compound; space group; system; functional; result
La6Mn2InGaS14; #143; nonmagnetic calculation; hybrid DFT (HSE06); "lattice constant a 10.11 Å; lattice constant c 6.156 Å; density 4.801 g/cm³; mean distance to the nearest neighbour 2.494 Å"
CeSn; #221; -; BLYP; "density of states within about 0.2 eV of the Fermi level 4.000 states/eV per atom; mean Fermi velocity 1.031 10⁵ m/s; spin polarisation near the Fermi level 67.22 %; largest spin moment on one atom 0.948 μB"